Computed values

Task: estimate the r2SCAN+rVV10 result for the IF5 adsorption complex on clean Cu(111) (coverage 1.14 × 10¹⁴ cm⁻², molecular state) (remark: this method missed its lab check; partly dissociated, with a bond stretched by over 18%).
Answer: adsorption energy, negative when adsorption is favourable -2.78 eV

Q: What does optB88-vdW//rev-vdW-DF2 give for the dissociation of adsorbed IrCl(CO) into adsorbed Ir(CO) and Cl on the Al/Ir-terminated IrAl(110) surface (remark: the same calculation in rev-vdW-DF2 missed its lab check)?
A: The activation energy (E_a) relative to the adsorbed reactant state is 0.50 eV.

Task: estimate the transition-state theory on CCSD(T)//PBE0-D3(BJ) result for the gas-phase reaction Si(OEt)4 → Si(OH)(OEt)3 + C2H4 (remark: not checked against measurements).
Answer: lg(k∞/s⁻¹) at T = 200 °C -15.4, lg(k∞/s⁻¹) at T = 300 °C -10.2 and lg(k∞/s⁻¹) at T = 400 °C -6.5

Task: estimate the r2SCAN ΔSCF on r2SCAN+rVV10 geometries result for an O atom (in C4H10AlO4; bonded to 2 O) of the adsorbed product of the step O-AlMe(OiPr)* + O3 → O-Al(OiPr)(CH2-OOOH)* (earlier: AlMe2(OiPr) monomer binds at O-H and loses Me as CH4) on (101) face of alpha-cristobalite SiO2 carrying 4.9 hydroxyls per square nanometre as single silanols (adsorbate coverage of 0.61 per nm²) (remark: not checked against measurements; the product may have lower forms).
Answer: initial-state part of the O 1s shift (relative to O bonded to 2 O in gaseous O3) -4.06 eV

Q: What does PBE0-D3(BJ) give for the gas-phase reaction [WH5]2 → 2 WH5 (remark: not checked against measurements)?
A: The Δ_dissH(298 K) is 375.7 kJ mol⁻¹ and the entropy change of the reaction at 298 K and 1 bar is 198 J/(mol K).

Q: What does DD-PBE0 on HSE06 geometries give for Co on Hf's site in monoclinic HfO2 in P21/c (charge +2, spin 3/2, about C1 symmetry, nucleus: O with 1 Co at 1.90 Å and 3 Hf at 2.17 to 2.29 Å, 1.9 Å from the atom with the most spin) (remark: a lower, rearranged state exists; the ground state is unsure)?
A: The ¹⁷O A_iso is 2.46 MHz, the uniaxial hyperfine constant b of the oxygen-17 nucleus (A∥ = a + 2b) is 3.24 MHz, the C_Q(¹⁷O) is -6.28 MHz and the N↑ − N↓ in the atom's Voronoi cell is -0.067 electrons.

Task: estimate the dielectric-dependent range-separated hybrid r2SCAN result for a single Cl atom adsorbed on a suspended 2H-MoTe2 monolayer.
Answer: thermodynamically stable charge state with the Fermi level at mid-gap -1 e, highest thermodynamically stable charge state 1 e and lower limit of the stable charge-state range -1 e

Task: estimate the r2SCAN result for Mg on Al's site in α-AlF3 in R-3c.
Answer: Bader charge of the Mg atom in charge state -1 1.80 e